Relaxed structures from a DFT study of interstitial K in Ga3AlAs4 (P-43m)

They can include metastable forms and reference structures, such as a clean host or a free molecule. Learned potentials proposed many of the starting structures, and made any amorphous part.

A periodic cell (Al6As24Ga18K, charge +1), relaxed in r2SCAN:
49
Lattice="-5.6712 -5.6712 5.6712 -5.6712 5.6712 5.6712 -5.6712 0 -11.3425" pbc="T T T"
As -7.109 1.405 -7.122
Ga -8.675 -2.704 -5.85
Al -5.694 0.032 -5.684
Ga -8.534 2.795 -5.707
As -10.028 -4.285 -4.288
As -7.1 -1.35 -4.271
As -9.945 1.405 -4.276
As -4.256 1.401 -4.269
Ga -11.407 -2.859 -2.889
Ga -8.512 0.031 -2.861
Ga -2.811 0.014 -2.871
Ga -11.379 2.795 -2.882
Ga -5.665 2.794 -2.842
Ga -5.52 -2.706 -2.696
As -9.851 -1.53 -1.531
As -12.789 1.376 -1.506
As -7.092 1.405 -1.428
As -4.163 -1.327 -1.329
As -10.03 4.127 -1.326
Al -11.213 -0.162 -0.152
Ga -8.495 -2.866 0.018
Al -5.69 0.025 0.02
Ga -8.47 2.798 0.023
As -12.766 -1.518 1.393
As -7.1 -1.42 1.395
K -12.788 1.416 1.417
As -9.858 1.376 1.422
As -4.265 1.444 1.399
As -7.086 4.239 1.42
Ga -5.706 -2.861 2.779
Ga -2.839 0.024 2.773
Ga -5.677 2.828 2.837
Ga -8.487 -0.038 2.856
Ga -14.338 -0.187 2.962
As -4.363 -1.324 4.128
As -7.094 -4.249 4.224
As -9.936 -1.438 4.235
As -7.105 1.423 4.244
As -4.268 4.237 4.242
As -12.752 1.382 4.323
Ga -8.521 -2.845 5.634
Al -5.714 5.64 5.621
Al -11.325 -0.04 5.685
Al -5.716 0.017 5.666
Ga -8.491 2.809 5.693
As -7.116 -1.427 7.047
As -9.933 1.402 7.074
As -7.093 4.247 7.079
Ga -8.543 -0.043 8.465

A periodic cell (Al6As24Ga18K, charge -1), relaxed in r2SCAN:
49
Lattice="-5.6712 -5.6712 5.6712 -5.6712 5.6712 5.6712 -5.6712 0 -11.3425" pbc="T T T"
As -7.1 1.427 -7.104
Ga -8.648 -2.664 -5.8
Al -11.352 0.024 -5.655
Al -5.677 0.057 -5.674
Ga -8.525 2.821 -5.682
As -10.018 -4.304 -4.269
As -7.086 -1.263 -4.263
As -9.933 1.419 -4.253
Ga -11.386 -2.848 -2.88
Ga -2.808 0.036 -2.863
Ga -11.373 2.818 -2.859
Ga -8.501 0.04 -2.837
Ga -5.543 -2.659 -2.706
As -9.846 -1.499 -1.515
As -12.781 1.38 -1.494
As -7.076 1.42 -1.412
As -4.155 -1.319 -1.322
As -10.024 4.154 -1.3
Al -11.205 -0.147 -0.135
Ga -8.473 -2.846 0.014
Al -5.681 0.034 0.021
Ga -8.462 2.812 0.045
As -9.913 -4.24 1.413
As -12.753 -1.477 1.407
As -7.07 -1.425 1.402
K -12.778 1.446 1.435
As -9.843 1.375 1.437
As -4.263 1.464 1.408
As -7.074 4.243 1.442
Ga -5.68 -2.868 2.799
Ga -11.325 -2.843 2.843
Ga -2.821 0.047 2.787
Ga -8.467 -0.024 2.856
Ga -5.671 2.818 2.86
Ga -14.322 -0.193 2.982
As -4.338 -1.317 4.143
As -7.078 -4.238 4.242
As -9.919 -1.425 4.249
As -12.742 1.366 4.34
As -7.088 1.429 4.275
As -4.257 4.242 4.253
Ga -8.508 -2.851 5.642
Al -5.7 5.645 5.646
Al -11.327 -0.036 5.696
Ga -8.493 2.8 5.702
As -7.091 -1.429 7.047
As -9.928 1.405 7.085
As -7.091 4.246 7.089
Ga -8.518 -0.034 8.472

A periodic cell (Al6As24Ga18K, atomic moments summing to 0.4 μB), relaxed in r2SCAN:
49
Lattice="-5.6712 -5.6712 5.6712 -5.6712 5.6712 5.6712 -5.6712 0 -11.3425" pbc="T T T"
As -7.109 1.409 -7.123
Ga -8.664 -2.689 -5.837
Al -5.692 0.039 -5.686
Ga -8.534 2.799 -5.703
As -10.028 -4.3 -4.29
As -7.1 -1.309 -4.274
As -9.947 1.407 -4.273
As -4.253 1.411 -4.271
Ga -11.401 -2.86 -2.893
Ga -8.515 0.032 -2.857
Ga -2.817 0.016 -2.876
Ga -11.381 2.801 -2.876
Ga -5.667 2.803 -2.845
Ga -5.537 -2.692 -2.708
As -9.853 -1.521 -1.531
As -12.789 1.371 -1.508
As -7.091 1.407 -1.427
As -4.166 -1.33 -1.334
As -10.033 4.137 -1.32
Al -11.215 -0.163 -0.151
Ga -8.488 -2.862 0.009
Al -5.692 0.023 0.013
Ga -8.475 2.796 0.027
As -12.768 -1.503 1.393
As -7.089 -1.429 1.393
K -12.788 1.427 1.417
As -9.856 1.366 1.425
As -4.271 1.447 1.397
As -7.088 4.232 1.422
Ga -5.699 -2.874 2.782
Ga -2.837 0.027 2.773
Ga -5.681 2.817 2.842
Ga -8.483 -0.04 2.851
Ga -14.338 -0.194 2.963
As -4.358 -1.328 4.128
As -7.095 -4.25 4.226
As -9.935 -1.441 4.235
As -4.268 4.232 4.242
As -12.752 1.366 4.325
As -7.104 1.42 4.253
Ga -8.52 -2.854 5.634
Al -5.714 5.636 5.626
Al -11.332 -0.046 5.684
Al -5.705 0.014 5.668
Ga -8.499 2.799 5.692
As -7.109 -1.433 7.041
As -9.936 1.396 7.073
As -7.098 4.24 7.077
Ga -8.537 -0.047 8.464

A periodic cell (Al6As24Ga18K, atomic moments summing to 0.6 μB), relaxed in r2SCAN with forces of up to 0.15 eV/Å left:
49
Lattice="-5.6712 -5.6712 5.6712 -5.6712 5.6712 5.6712 -5.6712 0 -11.3425" pbc="T T T"
Ga -8.519 -0.072 -8.434
As -7.167 1.301 -6.996
Ga -8.504 -2.93 -5.752
Ga -8.533 2.836 -5.676
Al -5.675 -0.042 -5.62
As -7.114 -1.51 -4.289
As -10.034 1.438 -4.341
As -9.954 -4.278 -4.245
As -4.277 1.417 -4.215
Ga -9.569 -1.029 -3.796
Ga -11.534 -3.012 -2.815
Ga -11.379 2.834 -2.846
Ga -2.876 0.089 -2.722
K -8.097 0.595 -2.004
As -12.76 1.364 -1.473
As -10.125 -1.618 -1.386
As -15.591 -1.382 -1.4
As -4.302 -1.405 -1.419
As -9.941 4.246 -1.412
As -6.288 2.241 -0.637
Ga -8.527 -2.892 -0.017
Al -11.386 -0.027 -0.013
Al -0.032 -0.001 0.009
Al -5.556 0.047 0.115
Ga -8.475 3.009 0.126
As -9.923 1.432 1.347
As -12.792 -1.418 1.426
As -7.103 -1.403 1.355
As -1.448 -1.42 1.424
As -4.152 1.426 1.549
As -7.108 4.422 1.564
Ga -5.73 -2.857 2.802
Ga -11.265 -2.716 2.831
Ga -14.209 -0.012 2.846
Ga -8.442 0.096 2.758
Ga -11.364 2.785 2.826
Ga -5.649 2.9 2.837
As -4.314 -1.471 4.245
As -9.811 -1.268 4.189
As -7.091 1.488 4.196
As -7.114 -4.203 4.315
As -12.766 1.379 4.252
Al -5.76 0.015 5.595
Ga -8.556 -2.785 5.676
Al -11.334 -0.025 5.666
Ga -8.532 2.846 5.651
As -7.119 -1.414 7.099
As -9.943 1.429 7.069
Ga -8.541 0.003 8.48

A periodic cell (Al6As24Ga18K, atomic moments summing to 0.5 μB), relaxed in r2SCAN:
49
Lattice="-5.6712 -5.6712 5.6712 -5.6712 5.6712 5.6712 -5.6712 0 -11.3425" pbc="T T T"
As -7.051 1.251 -7.151
Ga -8.518 -2.86 -5.667
Al -5.665 -0.087 -5.663
Al -11.367 -0.13 -5.64
K -9.746 3.961 -4.403
As -9.898 -4.306 -4.285
As -4.252 1.345 -4.27
As -7.08 -1.491 -4.246
As -9.943 1.167 -4.239
Ga -11.312 -2.955 -2.857
Ga -2.841 -0.063 -2.878
Ga -8.541 -0.134 -2.819
Ga -11.442 2.511 -2.758
Ga -5.626 2.727 -2.8
As -4.248 -1.44 -1.451
As -9.925 -1.528 -1.39
As -7.108 1.339 -1.439
As -9.927 4.163 -1.397
As -7.017 -4.208 -1.325
As -12.857 1.268 -1.326
Ga -13.389 -2.206 -0.756
Al -5.69 -0.054 -0.03
Al -11.249 -0.026 0.014
Ga -8.459 2.804 -0.007
Ga -8.512 -2.861 0.06
As -7.092 -1.434 1.427
As -4.263 1.327 1.391
As -9.857 1.405 1.415
As -7.061 4.205 1.407
As -12.556 -1.362 1.53
Ga -5.664 -2.868 2.794
Ga -2.863 -0.102 2.805
Ga -5.684 2.727 2.795
Ga -11.304 2.793 2.81
Ga -8.498 -0.036 2.857
Ga -14.065 0.075 2.984
As -7.171 -4.222 4.174
As -4.272 -1.491 4.242
As -9.928 -1.461 4.264
As -7.07 1.346 4.272
Al -5.793 -5.606 5.545
Ga -8.497 2.818 5.602
Ga -8.554 -2.877 5.687
Al -11.313 -0.044 5.687
As -9.911 1.438 7.018
As -7.104 -1.535 7.094
As -7.102 4.172 7.071
Ga -8.525 -0.005 8.383
As -10 -1.368 9.731

A periodic cell (Al6As24Ga18K, charge -1), relaxed in r2SCAN with forces of up to 0.11 eV/Å left:
49
Lattice="-5.6712 -5.6712 5.6712 -5.6712 5.6712 5.6712 -5.6712 0 -11.3425" pbc="T T T"
Ga -8.484 -0.098 -8.511
As -7.134 1.299 -7.064
Ga -8.539 -2.859 -5.653
Al -5.694 -0.086 -5.697
K -9.643 3.835 -4.525
As -9.878 -4.366 -4.293
As -4.274 1.332 -4.259
As -12.766 -1.563 -4.228
As -7.08 -1.5 -4.242
As -9.993 1.093 -4.177
Ga -2.844 -0.06 -2.88
Ga -11.303 -3.04 -2.84
Ga -8.53 -0.166 -2.787
Ga -11.43 2.544 -2.762
Ga -5.61 2.741 -2.761
As -4.258 -1.439 -1.454
As -9.916 -1.561 -1.378
As -7.108 1.338 -1.421
As -9.934 4.173 -1.434
As -7.041 -4.208 -1.312
As -12.855 1.311 -1.333
Ga -13.18 -1.893 -0.977
Al -11.287 -0.061 0
Al -5.692 -0.056 -0.015
Ga -8.493 2.808 -0.021
Ga -8.521 -2.871 0.092
As -7.101 -1.43 1.443
As -4.267 1.309 1.418
As -9.88 1.397 1.399
As -7.084 4.196 1.39
As -12.528 -1.363 1.596
Ga -5.674 -2.87 2.804
Ga -5.697 2.741 2.793
Ga -11.315 2.775 2.818
Ga -8.515 -0.02 2.862
Ga -14.029 0.031 2.965
As -7.184 -4.22 4.189
As -4.277 -1.488 4.242
As -9.911 -1.456 4.303
As -7.08 1.35 4.283
Al -5.771 -5.622 5.516
Ga -8.497 2.843 5.606
Ga -8.561 -2.887 5.721
Al -5.716 -0.155 5.71
Al -11.329 -0.037 5.688
As -9.928 1.464 6.998
As -7.069 4.181 7.061
Ga -8.532 0.026 8.363
As -10.046 -1.327 9.681

A periodic cell (Al6As24Ga18K, atomic moments summing to 0.4 μB), relaxed in r2SCAN:
49
Lattice="-5.6712 -5.6712 5.6712 -5.6712 5.6712 5.6712 -5.6712 0 -11.3425" pbc="T T T"
K -7.144 -1.411 -7.08
As -7.111 1.521 -7.044
Ga -8.522 2.897 -5.642
Ga -8.693 -2.994 -5.498
Al -5.553 0.162 -5.491
As -9.863 1.318 -4.342
As -7.089 -1.395 -4.155
As -10.062 -4.351 -4.115
Ga -11.225 2.676 -2.953
Ga -11.386 -2.774 -2.794
Ga -5.675 -2.822 -2.788
Ga -8.506 0.005 -2.778
Ga -2.855 0.008 -2.774
As -7.107 -4.223 -1.375
As -9.952 -1.38 -1.387
As -4.293 -1.391 -1.386
As -12.811 1.335 -1.405
As -7.125 1.455 -1.398
As -9.886 4.279 -1.352
Ga -8.508 -2.772 0.01
Al -11.362 0.006 0.042
Al -5.729 0.022 -0.011
Al -0.058 -0.01 0.002
Ga -8.513 2.854 0.059
As -4.39 1.559 1.338
As -7.11 -1.373 1.429
As -9.955 1.435 1.44
As -9.866 -4.127 1.542
As -12.786 -1.375 1.462
As -7.13 4.301 1.455
Ga -3.019 0.177 2.705
Ga -5.743 -2.847 2.831
Ga -8.544 0.019 2.834
Ga -11.381 -2.763 2.902
Ga -14.166 0.007 2.916
Ga -5.747 2.881 2.88
As -7.121 -4.236 4.289
As -4.382 -1.449 4.266
As -9.96 -1.346 4.285
As -7.136 1.428 4.256
As -4.298 4.259 4.281
Ga -8.531 -2.784 5.649
Al -11.381 0.03 5.713
Al -5.75 -0.008 5.658
Ga -8.565 2.818 5.66
As -7.132 4.217 7.024
As -7.131 -1.409 7.1
As -9.964 1.433 7.115
Ga -8.568 -0.016 8.51

A periodic cell (Al6As24Ga18K, atomic moments summing to 0.6 μB), relaxed in r2SCAN with forces of up to 0.12 eV/Å left:
49
Lattice="-5.6712 -5.6712 5.6712 -5.6712 5.6712 5.6712 -5.6712 0 -11.3425" pbc="T T T"
As -7.085 -1.413 -9.926
Ga -8.495 -0.018 -8.489
As -7.082 1.428 -7.094
As -9.926 4.19 -7.017
Ga -8.537 -2.933 -5.753
Al -11.334 5.654 -5.662
Al -11.177 -0.142 -5.638
Al -5.679 0.074 -5.616
Ga -8.475 2.816 -5.645
As -7.249 -1.394 -4.416
As -9.911 -4.286 -4.254
As -12.727 -1.459 -4.247
As -9.904 1.44 -4.235
Ga -5.874 -2.792 -3.018
Ga -2.847 0.116 -2.898
Ga -11.308 -2.855 -2.834
Ga -8.475 0.055 -2.831
Ga -11.291 2.907 -2.779
Ga -14.162 -0.124 -2.732
As -5.036 -0.634 -2.198
As -9.901 -1.374 -1.47
As -12.705 1.381 -1.417
As -7.172 1.561 -1.374
As -9.944 4.345 -1.358
Ga -8.467 -2.753 -0.101
Al -11.289 -0.011 0.019
Al -5.725 0.114 -0.019
Ga -8.576 2.921 0.035
As -9.866 -4.1 1.315
As -12.748 -1.4 1.421
As -7.043 -1.415 1.36
As -4.213 1.41 1.404
As -9.912 1.436 1.458
As -7.103 4.254 1.465
Ga -5.67 -2.86 2.803
Ga -11.332 -2.822 2.828
Ga -8.463 -0.07 2.83
Ga -5.617 2.821 2.83
Ga -14.156 0 2.856
As -7.065 -4.258 4.25
As -4.207 -1.516 4.2
As -6.835 1.19 4.193
As -9.907 -1.428 4.267
As -12.716 1.419 4.253
K -9.227 2.897 4.579
Ga -8.471 -2.849 5.661
Al -11.325 -0.044 5.704
Ga -7.495 1.836 6.595
As -9.909 1.291 7.19

A periodic cell (Al6As24Ga18K, charge -1), relaxed in r2SCAN with forces of up to 0.12 eV/Å left:
49
Lattice="-5.6712 -5.6712 5.6712 -5.6712 5.6712 5.6712 -5.6712 0 -11.3425" pbc="T T T"
As -7.098 1.356 -7.084
Ga -8.5 2.74 -5.689
Al -5.65 0.002 -5.646
Ga -8.64 -2.837 -5.543
As -7.095 -1.425 -4.262
As -9.941 1.34 -4.258
As -4.261 1.414 -4.205
As -10.041 -4.189 -4.095
Ga -10.275 3.93 -3.906
Ga -5.682 -2.818 -2.841
Ga -8.537 -0.037 -2.838
Ga -2.813 0.007 -2.824
Ga -11.436 -2.793 -2.73
Ga -5.688 2.738 -2.723
K -12.172 2.413 -2.287
As -7.048 -4.199 -1.371
As -9.969 -1.404 -1.361
As -4.271 -1.413 -1.446
As -7.131 1.346 -1.361
As -9.877 4.312 -1.34
As -13.591 0.625 -0.635
Ga -8.536 -2.835 0.028
Al -16.942 0.042 -0.046
Al -5.684 -0.039 0.009
Ga -8.519 2.831 0.017
Al -11.407 -0.096 0.128
As -1.518 -1.276 1.243
As -7.116 -1.413 1.425
As -9.966 1.411 1.431
As -4.296 1.411 1.395
As -7.099 4.235 1.432
As -12.761 -1.552 1.553
Ga -5.689 -2.819 2.809
Ga -8.576 -0.037 2.843
Ga -2.858 0.009 2.788
Ga -5.775 2.726 2.815
Ga -14.129 0.06 2.906
As -7.058 -4.223 4.227
As -4.253 -1.433 4.228
As -4.363 4.089 4.205
As -9.955 -1.453 4.292
As -7.155 1.349 4.258
Ga -8.534 2.847 5.629
Ga -8.495 -2.853 5.678
Al -11.345 -0.001 5.7
Al -5.665 -0.03 5.661
As -7.103 -1.416 7.103
As -9.927 1.427 7.094
Ga -8.629 -0.131 8.506

A periodic cell (Al12As48Ga36K, charge -1), relaxed in r2SCAN:
97
Lattice="5.6712 11.3425 5.6712 5.6712 5.6712 -11.3425 -5.6712 11.3425 -5.6712" pbc="T T T"
Ga 0.041 14.167 -14.191
As 1.419 15.581 -12.756
As 4.232 18.401 -12.731
Ga 3.851 20.848 -12.305
Ga 2.849 8.493 -11.32
Al 0.022 11.321 -11.316
Al 5.647 11.32 -11.349
Ga 2.841 14.167 -11.337
Al -0.054 16.898 -11.293
Al 5.658 17.027 -11.346
K 1.707 20.871 -10.147
As 4.251 9.904 -9.921
As 1.414 12.759 -9.912
As -1.49 15.543 -9.874
As 4.249 15.6 -9.928
As 1.32 18.148 -9.837
As 4.483 21.409 -9.749
Ga 2.854 5.664 -8.485
Ga 5.675 8.479 -8.519
Ga 2.826 11.318 -8.518
Ga -0.011 14.158 -8.475
Ga 5.666 14.192 -8.526
Ga 2.802 16.918 -8.453
Ga -0.109 19.553 -8.399
Ga 5.724 19.822 -8.448
Ga 2.972 22.764 -8.337
As 7.012 10.069 -7.284
As 4.282 7.061 -7.059
As 1.428 9.895 -7.097
As -1.414 12.727 -7.075
As 4.186 12.828 -7.135
As 7.087 15.587 -7.092
As 4.246 18.396 -7.092
As 9.916 18.4 -7.07
As 1.4 21.199 -7.083
As 7.129 21.26 -7.052
As 1.398 15.547 -7.022
As 4.309 24.196 -6.972
Al 5.578 11.428 -5.783
Ga -2.798 8.511 -5.659
Ga 2.852 8.486 -5.664
Al 0.022 11.307 -5.679
Ga -2.826 14.154 -5.657
Ga 8.514 14.175 -5.67
Al 5.672 16.995 -5.68
Ga 2.837 19.808 -5.661
Ga 2.773 2.829 -5.602
Ga 2.819 14.168 -5.634
Al -0.002 16.963 -5.619
As 1.415 7.074 -4.251
As -4.247 12.729 -4.253
As 1.467 12.689 -4.281
As 7.118 12.726 -4.252
As 4.282 15.575 -4.261
As 7.095 18.4 -4.258
As 4.259 21.244 -4.256
As -1.398 9.928 -4.249
As 4.287 9.872 -4.242
As -1.399 15.545 -4.229
As 9.93 15.584 -4.242
As 1.422 18.406 -4.231
Ga 2.786 5.632 -2.805
Ga 0.005 8.496 -2.83
Ga -2.814 11.332 -2.813
Ga 2.87 11.3 -2.847
Ga 0.047 14.058 -2.833
Ga 5.694 14.145 -2.843
Ga 2.883 16.986 -2.832
Ga 5.685 19.823 -2.843
Ga 0.011 19.857 -2.829
Ga 2.846 22.661 -2.832
As 1.477 15.558 -1.452
As 1.388 4.209 -1.395
As -1.423 7.076 -1.423
As 1.406 9.949 -1.431
As 4.28 12.726 -1.425
As 7.086 15.584 -1.415
As 4.276 18.424 -1.411
As -1.413 18.459 -1.435
As 1.435 21.26 -1.411
As 4.129 6.996 -1.272
Al 0.04 16.998 -0.068
Ga 2.774 8.555 0.015
Al 5.669 11.286 -0.013
Ga 2.868 14.157 -0.007
Al 5.673 16.993 0.01
Al 0.009 22.659 0.008
As 1.364 7.135 1.358
As 4.248 9.916 1.419
As 7.052 12.703 1.427
As 1.429 12.756 1.413
As 4.26 15.579 1.43
As 1.44 18.436 1.372
Ga 2.839 5.762 2.722
Ga 2.832 11.329 2.833
Ga 2.826 17.009 2.823
Ga 5.654 14.136 2.851

A periodic cell (Al6As24Ga18K, atomic moments summing to 0.6 μB), relaxed in r2SCAN:
49
Lattice="-5.6712 -5.6712 5.6712 -5.6712 5.6712 5.6712 -5.6712 0 -11.3425" pbc="T T T"
As -9.905 -1.432 -7.092
As -7.117 1.389 -7.055
Al -5.671 0.006 -5.656
Ga -8.526 2.76 -5.657
Ga -8.666 -2.862 -5.493
As -7.108 -1.42 -4.251
As -9.975 1.368 -4.22
As -4.255 1.394 -4.222
As -10.064 -4.236 -4.075
Ga -10.399 3.842 -3.81
Ga -5.662 -2.806 -2.839
Ga -8.531 -0.022 -2.808
Ga -2.801 -0.012 -2.84
Ga -11.442 -2.796 -2.727
Ga -5.676 2.73 -2.736
K -12.317 2.517 -2.214
As -7.031 -4.195 -1.379
As -9.964 -1.414 -1.368
As -4.239 -1.416 -1.431
As -7.103 1.339 -1.368
As -9.851 4.33 -1.382
As -13.599 0.612 -0.613
Ga -8.532 -2.844 0.021
Al -5.667 -0.049 0.012
Ga -8.512 2.794 -0.01
Al -11.402 -0.096 0.113
As -1.468 -1.24 1.203
As -7.112 -1.414 1.414
As -9.97 1.413 1.418
As -4.27 1.397 1.396
As -7.099 4.22 1.404
As -12.75 -1.555 1.548
Ga -5.67 -2.797 2.799
Ga -8.582 -0.048 2.825
Ga -2.837 0.019 2.817
Ga -5.768 2.721 2.803
Ga -14.083 0.07 2.889
As -7.065 -4.199 4.187
As -7.148 1.335 4.232
As -4.372 4.091 4.212
As -9.95 -1.46 4.282
Al -5.602 -5.572 5.554
Ga -8.502 2.81 5.624
Ga -8.49 -2.853 5.67
Al -11.332 -0.007 5.69
Al -5.682 -0.017 5.656
As -7.102 -1.419 7.1
As -9.909 1.424 7.102
Ga -8.617 -0.131 8.518

A periodic cell (Al12As48Ga36K, charge +1), relaxed in r2SCAN:
97
Lattice="5.6712 11.3425 5.6712 5.6712 5.6712 -11.3425 -5.6712 11.3425 -5.6712" pbc="T T T"
As 1.323 18.404 -15.603
Ga 2.675 16.833 -14.024
As 4.235 12.742 -12.761
As 1.303 15.47 -12.65
As 4.253 18.406 -12.668
As 4.249 24.094 -12.75
Al 5.641 11.356 -11.329
Ga 2.844 14.122 -11.304
Al -0.035 17.009 -11.306
Al 5.68 16.972 -11.306
Ga 2.816 19.837 -11.306
Al 5.644 22.697 -11.306
As 4.259 9.9 -9.946
As 1.405 12.725 -9.919
As -1.436 15.573 -9.92
As 4.243 15.566 -9.91
As 1.403 18.406 -9.909
As 7.091 18.41 -9.92
As 4.247 21.253 -9.914
As 7.079 24.09 -9.909
Ga 5.646 8.501 -8.493
Ga 2.869 11.336 -8.542
Ga 8.489 11.353 -8.487
Ga 0.003 14.166 -8.522
Ga 5.675 14.155 -8.51
Ga 2.829 16.989 -8.497
Ga -0.007 19.829 -8.502
Ga 5.663 19.822 -8.509
Ga 2.816 22.651 -8.498
Ga 8.491 22.66 -8.502
Ga 5.614 25.462 -8.512
As 1.515 9.814 -7.188
As -1.429 12.726 -7.163
As 4.256 7.052 -7.093
As 7.086 9.904 -7.082
As 4.266 12.735 -7.101
As 1.415 15.569 -7.082
As 7.087 15.571 -7.097
As 4.252 18.405 -7.088
As 9.912 18.407 -7.1
As 1.403 21.241 -7.084
As 7.078 21.239 -7.092
As 4.224 24.062 -7.076
Al 0.14 11.18 -5.816
Ga -2.994 14.312 -5.829
Ga 2.866 8.455 -5.66
Al 5.671 11.321 -5.674
Ga 2.866 14.159 -5.685
Ga 8.489 14.156 -5.669
Al 0.015 17.025 -5.687
Al 5.675 16.985 -5.689
Al 11.301 16.973 -5.688
Ga 2.834 19.828 -5.683
Ga 8.502 19.825 -5.682
Al 5.669 22.658 -5.681
As 1.409 7.074 -4.269
As -1.417 9.836 -4.259
As 4.265 9.896 -4.263
As 1.489 12.731 -4.253
As 7.084 12.73 -4.253
As 4.264 15.58 -4.263
As 9.905 15.567 -4.251
As -1.42 15.671 -4.257
As 1.42 18.423 -4.256
As 7.095 18.39 -4.278
As 4.259 21.239 -4.275
K -1.436 12.759 -4.237
Ga 2.846 5.688 -2.868
Ga 2.876 17.031 -2.866
Ga 5.67 19.8 -2.884
Ga 2.818 22.64 -2.874
Ga 0.008 8.466 -2.821
Ga 2.868 11.304 -2.825
Ga 5.667 14.153 -2.844
Ga 8.496 16.984 -2.834
Ga -0.003 19.831 -2.833
Ga 0.153 14.315 -2.681
As 1.308 4.338 -1.525
As 4.245 7.076 -1.419
As 1.412 9.911 -1.418
As 4.261 12.739 -1.412
As 7.076 15.57 -1.424
As 4.273 18.42 -1.425
As 1.413 21.249 -1.415
As 1.519 15.689 -1.317
Ga 2.829 8.49 -0.001
Al 5.663 11.312 0
Ga 2.865 14.141 0.031
Ga 8.49 14.16 -0.004
Al 5.674 16.99 -0.012
Ga 2.821 19.805 -0.016
As 1.412 7.075 1.413
As 4.25 9.899 1.415
As 7.075 12.736 1.405
As 4.251 15.594 1.414
Ga 2.832 11.314 2.829
Ga 5.632 14.138 2.799

A periodic cell (Al12As48Ga36K, charge -1), relaxed in r2SCAN:
97
Lattice="5.6712 11.3425 5.6712 5.6712 5.6712 -11.3425 -5.6712 11.3425 -5.6712" pbc="T T T"
As 1.407 18.375 -15.574
Ga 0.03 14.184 -14.164
Ga 2.843 16.965 -14.166
As 4.254 12.728 -12.73
As 1.425 15.576 -12.74
As 4.229 24.082 -12.745
Ga 2.902 19.778 -11.409
Al 0.006 11.328 -11.303
Al 5.672 11.307 -11.303
Ga 2.836 14.155 -11.314
Al 5.694 16.938 -11.3
Al 0.017 17.005 -11.336
Al 5.663 22.669 -11.333
Al 5.66 28.32 -11.326
As 1.467 18.392 -9.976
As 4.226 9.899 -9.905
As 1.413 12.745 -9.892
As -1.421 15.606 -9.896
As 4.245 15.572 -9.89
As 7.079 18.407 -9.912
As 4.254 21.26 -9.915
As 7.08 24.076 -9.911
As 6.936 12.761 -9.769
Ga 1.071 20.94 -9.592
Ga 2.83 5.654 -8.48
Ga 5.661 8.476 -8.511
Ga 2.816 11.315 -8.474
Ga 8.476 11.313 -8.507
Ga -0.015 14.168 -8.479
Ga 2.825 17.01 -8.516
Ga 8.463 16.956 -8.499
Ga 5.665 19.838 -8.498
Ga 8.502 22.661 -8.484
Ga 2.915 22.778 -8.45
Ga 5.557 14.175 -8.399
As 4.246 7.074 -7.067
As 1.367 9.902 -7.087
As 7.081 9.889 -7.101
As -1.44 12.741 -7.07
As 1.395 15.604 -7.071
As 7.044 15.582 -7.058
As 9.851 18.345 -7.053
As 4.241 18.421 -7.079
As 7.075 21.251 -7.064
As 4.186 12.754 -7.036
As 1.497 21.343 -7.048
As 4.319 24.156 -7.025
Ga 2.802 8.508 -5.681
Al -0.019 11.327 -5.656
Al 5.68 11.36 -5.683
Ga 8.5 14.191 -5.657
Ga 2.832 19.857 -5.667
Ga 2.829 2.837 -5.628
Al -0.011 5.65 -5.639
Ga -2.862 14.146 -5.635
Ga 2.788 14.168 -5.635
Al 5.648 17.009 -5.65
Ga 8.478 19.82 -5.643
Al -0.045 16.878 -5.546
As 4.153 10.012 -4.36
As 1.391 18.414 -4.265
As 1.416 7.062 -4.23
As -1.417 9.887 -4.247
As 1.372 12.757 -4.231
As 7.093 12.795 -4.235
As 4.228 15.59 -4.24
As 9.925 15.582 -4.228
As 7.063 18.406 -4.222
As 4.244 21.251 -4.233
As -1.419 15.458 -4.116
Ga 2.811 11.344 -2.86
Ga 2.706 5.529 -2.788
Ga -0.002 8.477 -2.809
Ga 5.659 14.187 -2.819
Ga 2.805 16.999 -2.827
Ga -0.023 19.819 -2.828
Ga 5.641 19.827 -2.819
Ga 2.812 22.668 -2.825
Ga 0 14.09 -2.744
K 4.969 7.988 -2.257
As 1.272 4.1 -1.402
As 1.439 9.889 -1.403
As -1.366 12.638 -1.397
As 4.242 12.742 -1.415
As 1.406 15.574 -1.393
As 7.078 15.587 -1.385
As 4.237 18.397 -1.398
As 1.401 21.238 -1.406
As 3.442 6.263 -0.599
Al 5.683 11.333 -0.003
Ga 2.828 14.156 0.01
Ga 2.825 19.82 0.013
Ga 2.706 8.448 0.146
As 4.244 9.901 1.411
As 7.058 12.745 1.436
As 4.236 15.563 1.436
Ga 5.566 14.066 2.857
